First-principles data

At the DFT-r2SCAN level, Pr8CoV3O16(AsO4)4 (No. 8) shows a density of 5.08 g/cm³ and an energy above competing phases of 23 meV/atom. At the DFT-r2SCAN level, ordered Ga0.5Al1.5GeSb0.5As1.5 (No. 160) shows a density of 4.41 g/cm³, an energy above competing phases of 89 meV/atom and a cohesive energy of 3.59 eV/atom. According to DFT-r2SCAN, Ru8C8H (No. 187) (spin polarisation off) has a density of 9.40 g/cm³, a cohesive energy of 6.00 eV/atom and a states at Fermi level of 0.58 per eV per atom. At the DFT-r2SCAN level, Ce2Be17 (R-3m) shows a density of 3.58 g/cm³, an energy above competing phases of 82 meV/atom, a cohesive energy of 3.89 eV/atom and a states at Fermi level of 0.31 per eV per atom. According to r²SCAN+rVV10, CaC2 (No. 164) has a density of 1.87 g/cm³, an energy above competing phases of 195 meV/atom, a cohesive energy of 5.93 eV/atom and a states at Fermi level of 0.43 per eV per atom. Measurements on CaC2 (tetragonal, I4/mmm) find a density of 2.2 g/cm³. According to DFT-r2SCAN, CuZr8N8S5 (No. 156) has a density of 5.42 g/cm³, an energy above competing phases of 19 meV/atom, a cohesive energy of 6.47 eV/atom and a states at Fermi level of 0.12 per eV per atom. At the DFT-r2SCAN level, HoSc3Se (No. 57) shows a density of 5.06 g/cm³, an energy above competing phases of 27 meV/atom and a states at Fermi level of 0.62 per eV per atom. According to DFT-r2SCAN, KGaAl2Te4 (No. 15) has a density of 3.93 g/cm³, an energy above competing phases of 66 meV/atom and a cohesive energy of 3.15 eV/atom. According to DFT-r2SCAN, ScHfN2 (No. 194) has a density of 9.12 g/cm³, an energy above competing phases of 78 meV/atom, a cohesive energy of 7.03 eV/atom and a states at Fermi level of 0.33 per eV per atom. At the r²SCAN+rVV10 level, CsCl-type LaTl (No. 221) shows a density of 9.24 g/cm³, an energy above competing phases of 6 meV/atom, a cohesive energy of 3.84 eV/atom and a states at Fermi level of 0.72 per eV per atom. At the r²SCAN+rVV10 level, EuMg3(BF4)8 (No. 12) shows a density of 2.97 g/cm³, an energy above competing phases of 28 meV/atom and a cohesive energy of 5.29 eV/atom. According to DFT-r2SCAN, CuHgBeAlTe4 (No. 82) has a density of 6.03 g/cm³, an energy above competing phases of 29 meV/atom and a cohesive energy of 2.95 eV/atom. At the DFT-r2SCAN level, SrBiO2I (Cmcm) shows a density of 6.49 g/cm³ and a cohesive energy of 4.22 eV/atom. According to DFT-r2SCAN, Co15Ge4Si26 (C2/m) has a density of 5.51 g/cm³, an energy above competing phases of 43 meV/atom, a cohesive energy of 4.95 eV/atom and a states at Fermi level of 0.33 per eV per atom. According to r²SCAN+rVV10, Ba2CaCu2Si2 (No. 166) has a density of 4.24 g/cm³, an energy above competing phases of 45 meV/atom, a cohesive energy of 3.87 eV/atom and a states at Fermi level of 0.32 per eV per atom. At the DFT-r2SCAN level, NiPd2Te2 (No. 150) shows a density of 8.62 g/cm³, an energy above competing phases of 16 meV/atom, a cohesive energy of 3.78 eV/atom and a states at Fermi level of 0.36 per eV per atom.